DFT results

r2SCAN+rVV10 run on bare Ru(0001) surface, Cl atom (bonded to 3 Ru of the surface) of the adsorbed product of the step BCl3 → BCl2* + Cl*, coverage 0.99 per nm² (remark: the product may have lower forms) finished: length of the shortest bond from chlorine to surface ruthenium = 2.43 Å, longest Cl–Ru bond length to the surface = 2.47 Å, perpendicular height above the outermost heavy atom of the adsorbate-free substrate = 1.9 Å